Simulation summary

r²SCAN run on amorphous InGaZnO4 (cooled at 3 K/ps), Zn atom (neighbours O at 1.93, 1.94 and 1.97 Å; H at 1.69 Å; nearest metal Zn at 2.79 Å; 1.69 Å from the defect) at an O vacancy holding one H (charge +1; as H on metal; the missing O was bonded to 1 In, 1 Ga and 1 Zn; nearest metals In at 1.7 Å, Ga at 2.1 Å, Zn at 2.2 Å, Zn at 2.8 Å and Ga at 3.0 Å) (remark: not checked against measurements; a learned potential made the glass; without the cell's charged background, about 0.2 eV higher per unit of positive charge; with the core hole its sign may differ) finished: initial-state Zn 1s binding energy relative to the average for zinc in the defect-free film = 0.57 eV, initial-state ΔBE(Zn 1s) vs. the same atom without the defect = 0.29 eV
r²SCAN run on a-InGaZnO (In:Ga:Zn = 1:1:4), Zn atom (bonded to 4 O; 3.93 Å from the defect) at an O vacancy (charge 0; the missing O was bonded to 1 Ga and 2 Zn; nearest metals Ga at 1.5 Å, Zn at 1.7 Å, Zn at 1.7 Å, Zn at 3.4 Å and Zn at 3.4 Å) (remark: not checked against measurements; a learned potential made the glass; with the core hole its sign may differ) finished: initial-state Zn 1s binding energy relative to the average for zinc in the defect-free film = -0.47 eV, initial-state ΔBE(Zn 1s) vs. the same atom without the defect = -0.06 eV
r²SCAN run on amorphous In-Zn oxide (In:Zn = 1:3), Zn atom (bonded to 4 O; to 5 O without the defect; 3.42 Å from the defect) at an O vacancy (charge 0; the missing O was bonded to 2 In and 2 Zn; nearest metals In at 1.4 Å, Zn at 2.1 Å, In at 2.7 Å, Zn at 3.2 Å and Zn at 3.3 Å) (remark: not checked against measurements; a learned potential made the glass; includes a lasting rearrangement of the glass; with the core hole its sign may differ) finished: initial-state Zn 1s binding energy relative to the average for zinc in the defect-free film = 0.19 eV, initial-state ΔBE(Zn 1s) vs. the same atom without the defect = 0.56 eV